OFR2 run on Cr2Co3Ni3S8 (space group F222) (remark: doubtful: it includes the strain energy of another functional's geometry) finished: mixing enthalpy with respect to P-43m CrNi3S4 and P-43m CrCo3S4 = 0.834 meV atom⁻¹
OFR2 run on Cr2Co5NiS8 (space group I-4m2) (remark: doubtful: it includes the strain energy of another functional's geometry) finished: mixing enthalpy with respect to P-43m CrNi3S4 and P-43m CrCo3S4 = 2.582 meV atom⁻¹
PET-OMat-S (machine-learned potential) run on CrCoNi2S4 (space group P-42m) finished: mixing enthalpy with respect to P-43m CrNi3S4 and P-43m CrCo3S4 = -5.839 meV atom⁻¹